Crystal  Space group  Case  Method  Remark  Result
ZnMgO2  #187  external pressure of 4.5 GPa  DFT (PBEsol)  without LO-TO splitting  highest zone-center phonon frequency 534 cm-1
Ti2MoHfN4  #25  -  PET-MAD-S 1.6 (machine-learned potential)  -  formation energy -1.57 eV/atom